First-principles data

formula, symmetry, method, remark, result
Lu(OH)Se, P2_1/m, r²SCAN, -, bulk modulus B 72 GPa
BiAlS3, Ama2, r2SCAN+rVV10, elastically unstable, elastic stiffness constant C44 -9.0 GPa; elastic stiffness constant C55 29.1 GPa; elastic stiffness constant C66 -7.1 GPa
Rb2GdYS4, P-3m1, r2SCAN+rVV10, -, heat of formation -2.2 eV atom⁻¹
NiZr4(PO4)6, Pc, r2SCAN+U, -, hole mass along the b-axis 22 m_e; hole effective mass m_h* at 12° from [100] 24 m_e; hole effective mass at 12° from the normal to the ab plane 35 m_e
A7 antimony, -, r2SCAN+rVV10, -, unscreened free-carrier plasma energy ħω_p 2.17 eV; lowest principal unscreened plasma frequency 1.75 eV; lowest plasmon energy ħω_pl 16.04 eV; LSPR quality factor −ε′/ε″ (λ = 633 nm) 0.17; total solar absorptance of an opaque surface 28 %; VLT (10 nm film) 8 %
EuGa2Te4, Cccm, r2SCAN+rVV10, -, nearest-neighbour bond length d(Ga–Te) 2.62 Å; nearest-neighbour bond length d(Eu–Te) 3.40 Å
Rh7Ga, Fm-3m, r²SCAN, -, "ε″ (interband, 3 eV) 13; ε″ (interband, 5 eV) 5.1"
LaTe2S, Cmcm, r2SCAN+rVV10, -, magnitude of e²qQ/h at the S site 5.88 MHz; highest nuclear quadrupole resonance frequency of sulfur 2.94 MHz
LaNi2P4, I4/mmm, r²SCAN, -, rigidity modulus 56.3 GPa; Young's modulus 147 GPa; Poisson's ratio σ 0.31; density 5.42 g/cm³; hydrostatic bulk modulus 127 GPa; A_U 0.16
Li3LaSe3, R-3, HSE, -, theoretical direct gap E_g^dir 3.65 eV; theoretical E_gap with SO coupling 3.31 eV; theoretical minimum direct band gap with spin-orbit coupling 3.60 eV
Ba2CuN2, I4/mmm, r²SCAN, -, wavelength of the reflectance dip 630 nm; R_min at the reflectivity dip 15 %
Pd2CuAu2, C2/m, r²SCAN, -, occupation n_4d per Pd atom 9.4; barycentre of the filled part of the Pd 4d band referenced to the Fermi energy -2.28 eV; occupation n_3d per Cu atom 9.8; barycentre of the filled part of the Cu 3d band referenced to the Fermi energy -2.06 eV; occupation n_5d per Au atom 9.7; barycentre of the filled part of the Au 5d band referenced to the Fermi energy -4.26 eV